{"formula": "AgCuSn2", "sg": "P4mm", "xc": "DFT-LDA", "density of states within about 0.2 eV of the Fermi level [states/eV per atom]": 0.449, "mean Fermi velocity [10⁵ m/s]": 8.670}
{"formula": "CSi2", "sg": "P-3m1", "xc": "GFN1-xTB (tight binding)", "elastic constant C44 [GPa]": 49.22}
{"formula": "Ni7Pd", "sg": "Fm-3m", "xc": "MACE-MPA-0 (machine-learned potential)", "remark": "without LO-TO splitting", "highest zone-center phonon [cm-1]": 286}
{"formula": "PbSnF4", "sg": "C2221", "case": "-2% biaxial strain in the (010) plane", "xc": "DFT (PBEsol)", "energy relative to the unstrained cell [meV/atom]": 4.687, "mean in-plane stress, positive in tension [GPa]": -2.088}